First-principles data

We ran harmonic transition-state theory on r²SCAN+rVV10//rev-vdW-DF2 on the reaction Al(CH3)2Cl* → Al(CH3)2* + Cl* on Al-terminated Al3Ti(110) precovered with 17.1 Al per nm² (1.4 nm² cell) (remark: the same calculation in rev-vdW-DF2 missed its lab check on clean surfaces' barriers; may be too fast, as any rise to the separated fragments isn't counted) and found that its base-10 logarithm of the forward reaction rate constant in s⁻¹ at 200 °C is 9.7, its base-10 logarithm of the forward reaction rate constant in s⁻¹ at 300 °C is 10.4, its base-10 logarithm of the forward reaction rate constant in s⁻¹ at 400 °C is 10.8 and its log10 of the reactive sticking probability at 300 °C is -0.1.

We ran harmonic transition-state theory on RPBE//rev-vdW-DF2 on elementary dissociation Al(N(CH3)2)3* → Al(N(CH3)2)2* + N(CH3)2* on NiAl(100) terminated by Al and found that its base-10 logarithm of the forward reaction rate constant in s⁻¹ at 200 °C is 7.8, its base-10 logarithm of the forward reaction rate constant in s⁻¹ at 300 °C is 8.8, its base-10 logarithm of the forward reaction rate constant in s⁻¹ at 400 °C is 9.5, its 300 °C reverse rate constant per site at unit coverages, log10(k/s⁻¹) is 7.2 and its log10 of the reactive sticking probability at 300 °C is 0.0.

We ran harmonic transition-state theory on optB88-vdW//rev-vdW-DF2 on the reaction Al(iPr-amd)(CH3)2* → Al(CH3)2* + iPr-amd* on Al/Cu-terminated η2-CuAl(001) (axes b < c < a) (iPr-amd: N,N'-diisopropylacetamidinate) (remark: the same calculation in rev-vdW-DF2 missed its lab check on barriers) and found that its base-10 logarithm of the forward reaction rate constant in s⁻¹ at 200 °C is 11.9, its base-10 logarithm of the forward reaction rate constant in s⁻¹ at 300 °C is 12.4, its base-10 logarithm of the forward reaction rate constant in s⁻¹ at 400 °C is 12.6, its 300 °C reverse rate constant per site at unit coverages, log10(k/s⁻¹) is 7.5 and its log10 of the reactive sticking probability at 300 °C is 0.0.

We ran harmonic transition-state theory on RPBE//rev-vdW-DF2 on the acac* → CH3CCHC(CH3)O* + O* step on the Al/Ru-terminated (110) facet of RuAl (acac: acetylacetonate) and found that its base-10 logarithm of the forward reaction rate constant in s⁻¹ at 200 °C is 7.8, its base-10 logarithm of the forward reaction rate constant in s⁻¹ at 300 °C is 8.8, its base-10 logarithm of the forward reaction rate constant in s⁻¹ at 400 °C is 9.5 and its 300 °C reverse rate constant per site at unit coverages, log10(k/s⁻¹) is 3.8.

When the reaction H2O* + F* → HF* + OH* on Rh(100) is calculated with harmonic transition-state theory on optB88-vdW//rev-vdW-DF2 (remark: the same calculation in rev-vdW-DF2 missed its lab check on barriers; a lower minimum lies just before the saddle; no saddle was found on the path), the log10 of the forward rate constant in s⁻¹ at 200 °C, per site at unit coverages is 12.1, the log10 of the forward rate constant in s⁻¹ at 300 °C, per site at unit coverages is 12.4 and the log10 of the forward rate constant in s⁻¹ at 400 °C, per site at unit coverages is 12.7.

When the reaction Al(CH3)Cl* → Al(CH3)* + Cl* on Al-terminated Ni2Al3(10-11) is calculated with harmonic transition-state theory on r²SCAN+rVV10//rev-vdW-DF2 (remark: the same calculation in rev-vdW-DF2 missed its lab check on barriers), the base-10 logarithm of the forward reaction rate constant in s⁻¹ at 200 °C is 12.6, the base-10 logarithm of the forward reaction rate constant in s⁻¹ at 300 °C is 12.6, the base-10 logarithm of the forward reaction rate constant in s⁻¹ at 400 °C is 12.6 and the 300 °C reverse rate constant per site at unit coverages, log10(k/s⁻¹) is 7.5.

When the transfer of one phosphorus atom from adsorbed MoP(PF3)3 to the Mo/N-terminated β-Mo2N(001) surface to leave adsorbed Mo(PF3)3 is calculated with harmonic transition-state theory on optB88-vdW//rev-vdW-DF2 (remark: the same calculation in rev-vdW-DF2 missed its lab check on barriers; the program warned about an electronic state; no saddle was found on the path), the base-10 logarithm of the forward reaction rate constant in s⁻¹ at 200 °C is 10.2, the base-10 logarithm of the forward reaction rate constant in s⁻¹ at 300 °C is 10.6, the base-10 logarithm of the forward reaction rate constant in s⁻¹ at 400 °C is 10.8 and the 300 °C reverse rate constant per site at unit coverages, log10(k/s⁻¹) is 11.0.

We ran harmonic transition-state theory on r²SCAN+rVV10//rev-vdW-DF2 on H2* → 2 H* on the (111) facet of Al3Sc, Al/Sc-terminated and precovered with 6.0 I per nm² (1.16 nm² of surface per periodic cell) (remark: the same calculation in rev-vdW-DF2 missed its lab check on clean surfaces' barriers) and found that its base-10 logarithm of the forward reaction rate constant in s⁻¹ at 200 °C is 6.8, its base-10 logarithm of the forward reaction rate constant in s⁻¹ at 300 °C is 7.3, its base-10 logarithm of the forward reaction rate constant in s⁻¹ at 400 °C is 7.6, its 300 °C reverse rate constant per site at unit coverages, log10(k/s⁻¹) is 4.5 and its log10(sr) at 300 °C, with sr the reactive sticking coefficient without blocking by the layer is -4.3.

When the reaction Ir(MeCp)(cod)* → Ir(cod)* + (MeCp)* on Ir(211) precovered with 7.7 CO per nm² (1.82 nm² cell, cod: 1,5-cyclooctadiene) is calculated with harmonic transition-state theory on RPBE//rev-vdW-DF2 (remark: no saddle, and the path may rise further; may be too fast, as any rise to the separated fragments isn't counted; the reactant is unbound in this method, so this means little), the base-10 logarithm of the forward reaction rate constant in s⁻¹ at 200 °C is -29.6, the base-10 logarithm of the forward reaction rate constant in s⁻¹ at 300 °C is -22.5 and the base-10 logarithm of the forward reaction rate constant in s⁻¹ at 400 °C is -17.6.

We ran harmonic transition-state theory on rev-vdW-DF2 on CH3CH(CH3)OH* → CH3CH(CH3)O* + H* on Mo(110) precovered with 10.7 CO/nm² (1.12 nm² of surface per periodic cell) (remark: this method missed its lab check on clean surfaces' barriers; may be too fast, as any rise to the separated fragments isn't counted) and found that its base-10 logarithm of the forward reaction rate constant in s⁻¹ at 200 °C is 2.9, its base-10 logarithm of the forward reaction rate constant in s⁻¹ at 300 °C is 4.2, its base-10 logarithm of the forward reaction rate constant in s⁻¹ at 400 °C is 5.1 and its log10(sr) at 300 °C, with sr the reactive sticking coefficient without blocking by the layer is -9.7.

We ran harmonic transition-state theory on rev-vdW-DF2 on surface Al–N(CH3)2 bond scission, Al(N(CH3)2)3Br* → Al(N(CH3)2)2Br* + N(CH3)2*, on the Al-terminated (110) surface of D023 ZrAl3 (remark: this method missed its lab check on barriers) and found that its base-10 logarithm of the forward reaction rate constant in s⁻¹ at 200 °C is 9.6, its base-10 logarithm of the forward reaction rate constant in s⁻¹ at 300 °C is 10.2, its base-10 logarithm of the forward reaction rate constant in s⁻¹ at 400 °C is 10.5 and its 300 °C reverse rate constant per site at unit coverages, log10(k/s⁻¹) is -1.7.

When adsorbed MoF5 reacting with adsorbed Si to give adsorbed MoF4 plus adsorbed SiF on the Si-terminated (112) surface of tetragonal MoSi2 precovered with 16.9 Si per nm² (1.24 nm² of surface per periodic cell) is calculated with harmonic transition-state theory on rev-vdW-DF2 (remark: this method missed its lab check on clean surfaces' barriers; the surface itself rearranges; the layer rearranges into a lower form than its reference; an adsorbed state may be short-lived; a ligand has nearly left the adsorbed molecule; the layer has a lower arrangement that the search missed; may be too fast, as any rise to the separated fragments isn't counted), the log10 of the forward rate constant in s⁻¹ at 200 °C, per site at unit coverages is 6.2, the log10 of the forward rate constant in s⁻¹ at 300 °C, per site at unit coverages is 7.2 and the log10 of the forward rate constant in s⁻¹ at 400 °C, per site at unit coverages is 8.0.

We ran harmonic transition-state theory on r²SCAN+rVV10//rev-vdW-DF2 on the reaction CoH(PF3)4* → Co(PF3)4* + H* on Si-terminated CoSi2(111) precovered with 4.7 I per nm² (1.49 nm² cell) (remark: the same calculation in rev-vdW-DF2 missed its lab check on clean surfaces' barriers; may be too fast, as any rise to the separated fragments isn't counted) and found that its base-10 logarithm of the forward reaction rate constant in s⁻¹ at 200 °C is 4.4, its base-10 logarithm of the forward reaction rate constant in s⁻¹ at 300 °C is 5.8, its base-10 logarithm of the forward reaction rate constant in s⁻¹ at 400 °C is 6.8 and its log10(sr) at 300 °C, with sr the reactive sticking coefficient without blocking by the layer is -7.3.

We ran harmonic transition-state theory on rev-vdW-DF2 on the reaction RuCp2* → Ru(cyclo[CCHCHCHCH])(Cp)* + H* on Ru(10-15) precovered with 8.9 CO per nm² (1.69 nm² of surface per periodic cell) (remark: this method missed its lab check on clean surfaces' barriers; an adsorbate's ring lies on the surface, and has nearly left its metal; may be too fast, as any rise to the separated fragments isn't counted) and found that its base-10 logarithm of the forward reaction rate constant in s⁻¹ at 200 °C is 2.9, its base-10 logarithm of the forward reaction rate constant in s⁻¹ at 300 °C is 4.7 and its base-10 logarithm of the forward reaction rate constant in s⁻¹ at 400 °C is 6.0.

We ran harmonic transition-state theory on r²SCAN+rVV10//rev-vdW-DF2 on the reaction Ni(CH2CHCH2)(Cp)* → Ni(CH2CHCH2)* + (Cp)* on Ni-terminated δ-Ni2Si(100) (axes b < a < c) precovered with 2.9 N(CH3)2 per nm² (1.05 nm² of surface per periodic cell) (remark: the same calculation in rev-vdW-DF2 missed its lab check on clean surfaces' barriers; the layer rearranges into a higher form than its reference, and a lower one may exist; an adsorbate's ring lies on the surface, and has nearly left its metal; the barrier may be too high, as the path starts above the reactants' lowest state; may be too fast, as any rise to the separated fragments isn't counted) and found that its base-10 logarithm of the forward reaction rate constant in s⁻¹ at 200 °C is 2.0, its base-10 logarithm of the forward reaction rate constant in s⁻¹ at 300 °C is 4.0 and its base-10 logarithm of the forward reaction rate constant in s⁻¹ at 400 °C is 5.4.

We ran harmonic transition-state theory on rev-vdW-DF2 on the reaction Ti(CH3NCH2)(N(CH3)2)Cl2* → Ti(N(CH3)2)Cl2* + CH3NCH2* on Si-terminated C49-TiSi2(021) (axes a < c < b) (remark: this method missed its lab check on barriers) and found that its base-10 logarithm of the forward reaction rate constant in s⁻¹ at 200 °C is 5.2, its base-10 logarithm of the forward reaction rate constant in s⁻¹ at 300 °C is 6.6, its base-10 logarithm of the forward reaction rate constant in s⁻¹ at 400 °C is 7.6 and its 300 °C reverse rate constant per site at unit coverages, log10(k/s⁻¹) is 7.7.

We ran harmonic transition-state theory on rev-vdW-DF2 on the reaction Co(acac)2* → Co(acac)* + acac* on Co/Si-terminated CoSi(100) precovered with 20.5 Co per nm² (1.56 nm² cell, acac: acetylacetonate) (remark: this method missed its lab check on clean surfaces' barriers; only an estimate, as no saddle converged; may be too fast, as any rise to the separated fragments isn't counted) and found that its base-10 logarithm of the forward reaction rate constant in s⁻¹ at 200 °C is 0.9, its base-10 logarithm of the forward reaction rate constant in s⁻¹ at 300 °C is 3.0, its base-10 logarithm of the forward reaction rate constant in s⁻¹ at 400 °C is 4.4 and its log10 of the reactive sticking probability at 300 °C is 0.0.

We ran harmonic transition-state theory on optB88-vdW//rev-vdW-DF2 on CNH* → CN* + H* on Al/Cu-terminated θ-CuAl2(101) (remark: the same calculation in rev-vdW-DF2 missed its lab check on barriers; a much lower path may exist) and found that its base-10 logarithm of the forward reaction rate constant in s⁻¹ at 200 °C is 3.1, its base-10 logarithm of the forward reaction rate constant in s⁻¹ at 300 °C is 5.2, its base-10 logarithm of the forward reaction rate constant in s⁻¹ at 400 °C is 6.6 and its 300 °C reverse rate constant per site at unit coverages, log10(k/s⁻¹) is 2.9.

When the reaction CH3CH2CH2* → CH3CHCH2* + H* on Hf/N-terminated HfN(100) is calculated with harmonic transition-state theory on RPBE//rev-vdW-DF2, the base-10 logarithm of the forward reaction rate constant in s⁻¹ at 200 °C is 2.9, the base-10 logarithm of the forward reaction rate constant in s⁻¹ at 300 °C is 4.7, the base-10 logarithm of the forward reaction rate constant in s⁻¹ at 400 °C is 6.0 and the 300 °C reverse rate constant per site at unit coverages, log10(k/s⁻¹) is 6.6.

When the reaction Rh(Cp)* → Rh(cyclo[CCHCHCHCH])* + H* on Al/Rh-terminated RhAl(110) precovered with 2.0 Al(CH3) per nm² (1.01 nm² cell) is calculated with harmonic transition-state theory on RPBE//rev-vdW-DF2, the base-10 logarithm of the forward reaction rate constant in s⁻¹ at 200 °C is 0.1, the base-10 logarithm of the forward reaction rate constant in s⁻¹ at 300 °C is 2.3 and the base-10 logarithm of the forward reaction rate constant in s⁻¹ at 400 °C is 3.9.

We ran harmonic transition-state theory on r²SCAN+rVV10//rev-vdW-DF2 on the reaction CH2CHCCH* → CH2CHCC* + H* on Si/Ti-terminated Ti5Si3(0001) (remark: the same calculation in rev-vdW-DF2 missed its lab check on barriers; run without spin, with rev-vdW-DF2's change with spin added; the program warned about an electronic state) and found that its base-10 logarithm of the forward reaction rate constant in s⁻¹ at 200 °C is -1.0, its base-10 logarithm of the forward reaction rate constant in s⁻¹ at 300 °C is 1.5, its base-10 logarithm of the forward reaction rate constant in s⁻¹ at 400 °C is 3.3, its 300 °C reverse rate constant per site at unit coverages, log10(k/s⁻¹) is -3.5 and its log10 of the reactive sticking probability at 300 °C is 0.0.

We ran harmonic transition-state theory on rev-vdW-DF2 on the reaction AlH2(Me-amd)* → AlH(Me-amd)* + H* on Co(0001) (Me-amd: N,N'-dimethylacetamidinate) (remark: this method missed its lab check on barriers; the barrier may be too low, as DFT didn't follow the whole path) and found that its base-10 logarithm of the forward reaction rate constant in s⁻¹ at 200 °C is 12.4, its base-10 logarithm of the forward reaction rate constant in s⁻¹ at 300 °C is 12.7, its base-10 logarithm of the forward reaction rate constant in s⁻¹ at 400 °C is 12.8, its 300 °C reverse rate constant per site at unit coverages, log10(k/s⁻¹) is 3.9 and its log10 of the reactive sticking probability at 300 °C is 0.0.

When SiHCl3* dissociation to SiHCl2* + Cl* over Cl-precovered (8.0 nm⁻²), Si-terminated tetragonal WSi2(112) (1.24 nm² of surface per periodic cell) is calculated with harmonic transition-state theory on r²SCAN+rVV10//rev-vdW-DF2 (remark: the same calculation in rev-vdW-DF2 missed its lab check on clean surfaces' barriers; the surface itself rearranges; the layer rearranges into a lower form than its reference; the layer has a lower arrangement that the search missed; counts from the reactant's rearranged layer; the top may be too high, as its layer is in a higher form than the reactant's; may include a further rebuilding of the surface), the base-10 logarithm of the forward reaction rate constant in s⁻¹ at 200 °C is -30.4, the base-10 logarithm of the forward reaction rate constant in s⁻¹ at 300 °C is -23.0 and the base-10 logarithm of the forward reaction rate constant in s⁻¹ at 400 °C is -17.8.

When the reaction CH3CH(C)NCHCNC(CH)CH2* → CH3CH(C)NCHCNCCH2* + CH* on Ni(111) is calculated with harmonic transition-state theory on rev-vdW-DF2 (remark: this method missed its lab check on barriers), the base-10 logarithm of the forward reaction rate constant in s⁻¹ at 200 °C is 8.5, the base-10 logarithm of the forward reaction rate constant in s⁻¹ at 300 °C is 9.3, the base-10 logarithm of the forward reaction rate constant in s⁻¹ at 400 °C is 9.8 and the 300 °C reverse rate constant per site at unit coverages, log10(k/s⁻¹) is 10.5.

When the reaction of adsorbed cyclo[C(O)CCH2CH2CHCCH2CH2] with adsorbed O to adsorbed cyclo[C(O)CCHCH2CHCCH2CH2] and OH on Pt(111) is calculated with harmonic transition-state theory on rev-vdW-DF2 (remark: this method missed its lab check on barriers), the log10 of the forward rate constant in s⁻¹ at 200 °C, per site at unit coverages is 3.6, the log10 of the forward rate constant in s⁻¹ at 300 °C, per site at unit coverages is 5.2, the log10 of the forward rate constant in s⁻¹ at 400 °C, per site at unit coverages is 6.4 and the 300 °C reverse rate constant per site at unit coverages, log10(k/s⁻¹) is 0.8.